C2H6B2F2 [P-1], (02-1) surface / r²SCAN+D4 / specific surface energy: 0.1 J m-2
(11-2) Ge1 Hg1 K2 Te6 Zn2 surface [C2/c] / r²SCAN+rVV10 / specific surface energy: 0.3 J m-2
LiCu2Si3P3S3 [P31m], (11-23) surface / DFT (r2SCAN) (remark: may be polar) / specific surface energy: 0.8 J m-2
(11-21) S1 Te3 surface [P3121] / r²SCAN+rVV10 / specific surface energy: 0.3 J m-2